{"formula": "Ga₂SrBaF₁₀", "sg": "C2, monoclinic", "xc": "DFT-HSE06", "calculated E_gap [eV]": 8.23}
{"formula": "Zr3Au2In", "sg": "P4/mmm", "case": "+2% uniaxial strain along [001], other dimensions held", "xc": "DFT-PBEsol", "remark": "doubtful", "E_strained − E_unstrained [meV/atom]": 4.509}
{"formula": "W₂SrO₆", "sg": "P3̄1m, trigonal", "xc": "PET-OMAD-S (machine-learned potential)", "remark": "without LO-TO splitting", "ω_max(Γ) [cm⁻¹]": 635}
{"formula": "Zr4PtCu", "sg": "I422", "case": "+2% biaxial strain in the (100) plane", "xc": "DFT-PBEsol", "DOS within ~0.2 eV of EF [states/eV per atom]": 1.092, "E_strained − E_unstrained [meV/atom]": 6.524, "mean in-plane stress (negative in compression) [GPa]": 2.634}
{"formula": "IrTiHf₂O₈", "sg": "C2/m, monoclinic", "xc": "DFT-r2SCAN", "volume per atom [Å^3/atom]": 11.6}
{"formula": "Al₅CuIrTi", "sg": "P3m1, trigonal", "case": "ε_biax = +1% in the (0001) plane", "xc": "PBEsol+DMFT", "long-time d-shell moment in the paramagnet (maximum over sites) [μ_B]": 0.262, "max. instantaneous d moment [μ_B]": 1.696, "quasiparticle mass renormalisation": 1.135}
{"formula": "HfAl₂CdO₆", "sg": "P6̄m2, hexagonal", "case": "same cell size and shape as CdGa₂HfO₆", "xc": "DFT-r2SCAN", "reflectivity R(λ = 589 nm) [%]": 8.187, "n(589 nm)": 1.794, "extinction coefficient κ (λ = 589 nm)": 0.094, "n(193 nm)": 2.107, "extinction coefficient κ (λ = 193 nm)": 0.667}
{"formula": "TiHfAsSb", "sg": "P3m1, trigonal", "case": "P3m1 chemical order, 12% hetero-pairs", "xc": "HSE12", "DOS within ~0.4 eV of EF [states/eV per atom]": 0.374}